DFT results

- rhombohedral HgCa<sub>2</sub>O<sub>3</sub> [R-3m]: PBEsol (remark: without LO-TO splitting) highest Γ-point phonon frequency 676 cm^-1
- SrAu2AgAl2 [P-3m1]: SevenNet-l3i5 (machine-learned potential) (remark: without LO-TO splitting) highest Γ-point phonon frequency 218 cm^-1
- monoclinic Ca<sub>4</sub>PCl<sub>5</sub> [C2/m]: HSE06 (remark: without LO-TO splitting) highest Γ-point phonon frequency 296 cm^-1
- monoclinic In<sub>3</sub>ScSe<sub>4</sub>Te<sub>2</sub> [Cm]: MACE-MPA-0+D3(BJ) (machine-learned potential) (remark: without LO-TO splitting) highest Γ-point phonon frequency 237 cm^-1
- orthorhombic PtRhRuV [Pmmm]: PBEsol (remark: without LO-TO splitting) highest Γ-point phonon frequency 232 cm^-1
- GaAlWO6 [P-31c]: PBEsol (remark: without LO-TO splitting) highest Γ-point phonon frequency 814 cm^-1
- rutile tin dioxide [P4<sub>2</sub>/mnm], ε<sub>biax</sub> = +1.5% in the (100) plane: HSE06 (remark: without LO-TO splitting) highest Γ-point phonon frequency 763 cm^-1; vs measured: unstrained SnO2 (rutile, P42/mnm): highest zone-centre phonon 776 cm⁻¹ (B2g Raman)
- trigonal AlGeO<sub>3</sub> [P-31m], at 10 GPa: PBEsol (remark: without LO-TO splitting) highest Γ-point phonon frequency 840 cm^-1
- chalcopyrite lithium gallium selenide: r2SCAN+D3(BJ)-ATM (remark: without LO-TO splitting) highest Γ-point phonon frequency 352 cm^-1
- tetragonal Al<sub>4</sub>AsS<sub>3</sub> [I4/mmm]: LDA (remark: without LO-TO splitting) highest Γ-point phonon frequency 291 cm^-1
- LiCd2GaTe4 [I-42m]: r2SCAN (remark: without LO-TO splitting) highest Γ-point phonon frequency 295 cm^-1
- Ca4Ag [I4/m]: LDA (remark: without LO-TO splitting) highest Γ-point phonon frequency 180 cm^-1
- cubic Nb<sub>2</sub>SrBaO<sub>6</sub> [Fm-3m], at 7.5 GPa: r2SCAN (remark: without LO-TO splitting) highest Γ-point phonon frequency 773 cm^-1
- orthorhombic FePt<sub>2</sub>Ir [Pmmm]: r2SCAN (remark: not the ground state; doubtful; without LO-TO splitting) highest Γ-point phonon frequency 203 cm^-1
- hexagonal AlPtZr [P-62m]: SOGGA (remark: without LO-TO splitting) highest Γ-point phonon frequency 335 cm^-1
- monoclinic ScLiBr<sub>4</sub> [P2/m]: optB88-vdW (remark: without LO-TO splitting) highest Γ-point phonon frequency 324 cm^-1
- monoclinic Zn<sub>3</sub>CdTeSe<sub>3</sub> [Pm]: HISS (remark: without LO-TO splitting) highest Γ-point phonon frequency 219 cm^-1
- SrMgF4 [I41/a]: PET-MAD-S 1.6+D3(BJ) (machine-learned potential) (remark: without LO-TO splitting) highest Γ-point phonon frequency 519 cm^-1
- WPdPt [Cmcm], +2.4% biaxial strain in the (100) plane: PBEsol (remark: without LO-TO splitting) highest Γ-point phonon frequency 211 cm^-1
- tetragonal RhRuBa<sub>2</sub>Ge<sub>2</sub> [P-4m2]: HSE06 (remark: doubtful: it relaxed to a cell whose proportions differ from the given one's by over 8%; without LO-TO splitting) highest Γ-point phonon frequency 269 cm^-1
- tetragonal NbZrGe<sub>2</sub>Sb<sub>2</sub> [P4mm]: HSE06 (remark: without LO-TO splitting) highest Γ-point phonon frequency 251 cm^-1
- GaAl2As3 [I-4m2], at 2 GPa: PBEsol (remark: without LO-TO splitting) highest Γ-point phonon frequency 393 cm^-1
- orthorhombic Ga<sub>4</sub>PAs<sub>2</sub>Bi [Amm2]: LDA (remark: without LO-TO splitting) highest Γ-point phonon frequency 332 cm^-1
- tetragonal Y<sub>2</sub>BaO<sub>2</sub> [I4/mmm]: PBEsol (remark: without LO-TO splitting) highest Γ-point phonon frequency 491 cm^-1
- Pt3CuAl2 [P3m1]: HSE06 (remark: without LO-TO splitting) highest Γ-point phonon frequency 399 cm^-1
- AgAu2TeSe3I [Cm]: r2SCAN (remark: without LO-TO splitting) highest Γ-point phonon frequency 220 cm^-1
- fluorite-type iron disilicide, ε<sub>biax</sub> = +1% in the (111) plane: HSEsol (remark: without LO-TO splitting) highest Γ-point phonon frequency 335 cm^-1
- In7Pb2 [P-31m]: HSE12s (remark: without LO-TO splitting) highest Γ-point phonon frequency 106 cm^-1
- rhombohedral ScBiSb<sub>2</sub>S<sub>6</sub> [R3m]: r2SCAN+D3(BJ) (remark: without LO-TO splitting) highest Γ-point phonon frequency 328 cm^-1
- tetragonal Al<sub>2</sub>InCu<sub>3</sub> [P4/mmm]: PET-OMat-S (machine-learned potential) (remark: without LO-TO splitting) highest Γ-point phonon frequency 279 cm^-1
- tetragonal Mn<sub>2</sub>Sr<sub>2</sub>OTe<sub>2</sub>F<sub>2</sub> [I4/mmm], uniaxially strained by -1.5% along [110]: r2SCAN (remark: without LO-TO splitting) highest Γ-point phonon frequency 368 cm^-1
- tetragonal Ga<sub>2</sub>ScLa [P4/mmm], uniaxially strained by +0.5% along [001]: HISS (remark: without LO-TO splitting) highest Γ-point phonon frequency 208 cm^-1